With scalar-relativistic r²SCAN, we obtain for an isolated neutral Mg–Br atom pair (lowest electronic state found, the interaction energy over the bare nuclei's repulsion) (remark: not checked against measurements) a screening function (0.5 Å apart) of 0.0718, a screening function (0.7 Å apart) of 0.0342, a screening function (0.8 Å apart) of 0.0237, a screening function (0.9 Å apart) of 0.0169, a screening function (1 Å apart) of 0.0125 and a screening function (1.1 Å apart) of 0.00943.
Calculations on an isolated pair of neutral Zn and Ir atoms (lowest electronic state found, the interaction energy over the bare nuclei's repulsion) with scalar-relativistic r²SCAN (remark: not checked against measurements) yield a screening function (0.8 Å apart) of 0.0109 and a screening function (0.9 Å apart) of 0.00737.